the reactant complex of the gas-phase oxidative addition PtCl2(CO)2 + HF → PtHCl2F(CO)2, singlet by PW6B95-D3(BJ)//ωB97X-D3(BJ) (remark: not checked against measurements) → relative enthalpy ΔH at 298 K (isolated reactants taken as zero) -24.0 kJ mol⁻¹
reactant complex of the gas-phase ligand exchange PtH(CH3)(cod) + BH3 → PtH2(cod) + BH2CH3, singlet; cod: 1,5-cyclooctadiene by r2SCAN-D4//ωB97X-D3(BJ) (remark: not checked against measurements) → relative enthalpy ΔH at 298 K (isolated reactants taken as zero) -126.0 kJ mol⁻¹
the product complex of the gas-phase ligand exchange Ti(CH3)2Cp2 + AlCl3 → Ti(CH3)Cp2Cl + Al(CH3)Cl2, singlet by ωB97M-V//ωB97X-D3(BJ) (remark: not checked against measurements) → relative enthalpy ΔH at 298 K (isolated reactants taken as zero) -140.4 kJ mol⁻¹
the reactant complex of the gas-phase insertion BCl3 + SiHCl → BCl2SiHCl2, singlet by ωB97M-V//ωB97X-D3(BJ) (remark: not checked against measurements) → relative enthalpy ΔH at 298 K (isolated reactants taken as zero) -63.3 kJ mol⁻¹
reactant complex of the gas-phase reaction Ru(C2H5)Cp(CO)2 + C6H5OH → Ru(OC6H5)Cp(CO)2 + C2H6, singlet; second reactant: a molecular model of a phenolic hydroxyl; surface modeled: an oxidised carbon mask, or a resist by PBE0-D3(BJ)//ωB97X-D3(BJ) (remark: not checked against measurements) → relative enthalpy ΔH at 298 K (isolated reactants taken as zero) -24.0 kJ mol⁻¹
an intermediate of the gas-phase ligand exchange MoO2(acac)2 + SiH3N(CH3)2 → MoO2(N(CH3)2)(acac) + SiH3OC(CH3)(CHC(CH3)(O)), singlet, with both the old and the new bonds; acac: acetylacetonate by PW6B95-D3(BJ)//ωB97X-D3(BJ) (ωB97X-V for some structures) (remark: not checked against measurements) → relative enthalpy ΔH at 298 K (isolated reactants taken as zero) -10.5 kJ mol⁻¹
the reactant complex of the gas-phase oxidative addition Ru(Me-amd)2(CO) + CH4 → RuH(Me-amd)2(CH3)(CO), singlet; Me-amd: N,N'-dimethylacetamidinate by ωB97M-V//ωB97X-D3(BJ) (remark: not checked against measurements) → relative enthalpy ΔH at 298 K (isolated reactants taken as zero) -24.0 kJ mol⁻¹
reactant complex of the gas-phase oxidative addition CuCp + SiH2Cl2 → Cu(SiH2Cl)CpCl, singlet state by PW6B95-D3(BJ)//ωB97X-D3(BJ) (remark: not checked against measurements) → relative enthalpy ΔH at 298 K (isolated reactants taken as zero) -91.4 kJ mol⁻¹
the product complex of the gas-phase ligand exchange PtCl2(CO)2 + Al(N(CH3)2)3 → Pt(N(CH3)2)Cl(CO)2 + Al(N(CH3)2)2Cl, singlet by PBE0-D3(BJ)//ωB97X-D3(BJ) (remark: not checked against measurements) → relative enthalpy ΔH at 298 K (isolated reactants taken as zero) -154.6 kJ mol⁻¹
pre-reaction complex of the gas-phase abstraction Ta(N(CH3)2)5 + CH3 → Ta(CH3NCH2)(N(CH3)2)4 + CH4, 2S+1 = 2 by PW6B95-D3(BJ)//ωB97X-D3(BJ) (remark: not checked against measurements) → relative enthalpy ΔH at 298 K (isolated reactants taken as zero) -15.5 kJ mol⁻¹
reactant-complex minimum on the gas-phase potential energy surface for Si(CH3)3(OCH3) + SiCl(OSiH3)3 → SiCl(CH3)3 + Si(OCH3)(OSiH3)3, singlet; second reactant: a molecular model of a chloride; surface modeled: silica by ωB97M-V//ωB97X-D3(BJ) (remark: not checked against measurements) → relative enthalpy ΔH at 298 K (isolated reactants taken as zero) -32.9 kJ mol⁻¹